compound; space group; case; method; E_vac − E_CBM [eV]
S6SnTiZr; -; nanosheet; hybrid DFT (HSE06); 5.72
ReSeTe; -; nanosheet; SCAN+rVV10; 3.85
BaHfSe3; Cmcm; (001) surface, 13.0 Å film; DFT (PBEsol); 3.87
Mg2ZnN2; I4/mmm; (110) surface, 13.3 Å film; hybrid DFT (HSE06); 3.04
Br5Fr2Na3; C2/m, no. 12; (010) facet, 9.3-Å-thick slab; rMS-RPBEl; 1.46
CsI3Mg; P63/mmc, no. 194; (10-10) facet, 21.1-Å-thick slab; DFT (PBEsol); 2.09
Cs2O4U; I4/mmm, no. 139; (100) facet, 8.7-Å-thick slab; DFT (PBEsol); 2.16
MgHg3SeTe3; R3m; (11-20) surface, 11.3 Å film; r²SCAN+D4; 4.44